DFT results

[DFT-r2SCAN] tetragonal Sc2GeSe (space group I4_1/amd): density = 4.83 g/cm³, energy above competing phases = -5 meV/atom, cohesive energy = 5.05 eV/atom, states at Fermi level = 0.14 per eV per atom
[DFT-r2SCAN] Ti2MoAl (space group P4/mmm): density = 5.66 g/cm³, energy above competing phases = -17 meV/atom, cohesive energy = 5.01 eV/atom, states at Fermi level = 0.58 per eV per atom